Within r2SCAN with spin–orbit coupling, electron carriers in TiHf₂Mg₃N₆ (C2/m, monoclinic) (remark: The undoped crystal's own electrons and holes change the coefficient by 10 μV/K or more up to 10¹⁸ per cm³ at 900 K, and the second set's often at heavier doping and lower temperature too. Those values hang on the gap, and on giving electrons and holes the same relaxation time. r2SCAN usually makes a gap too narrow. HSE06 gives these bands a gap of 1.73 eV) is found to have a Seebeck coefficient at 900 K (doping 1e+18 per cm³) of -632 μV/K, a Seebeck coefficient at 900 K (doping 1e+19 per cm³) of -472 μV/K, a Seebeck coefficient at 900 K (doping 1e+20 per cm³) of -279 μV/K and a Seebeck coefficient at 900 K (doping 1e+21 per cm³) of -107 μV/K.
P-type transport in sodium magnesium fluoride (NaMgF₃) (Pnma, orthorhombic) was studied in HSE06 with spin–orbit coupling (remark: The holes are so heavy that they may hop rather than move in bands, which the calculation assumes), where its Seebeck coefficient at 900 K (doping 1e+18 per cm³) equals 976 μV/K, its Seebeck coefficient at 900 K (doping 1e+19 per cm³) equals 778 μV/K, its Seebeck coefficient at 900 K (doping 1e+20 per cm³) equals 580 μV/K and its Seebeck coefficient at 900 K (doping 1e+21 per cm³) equals 382 μV/K.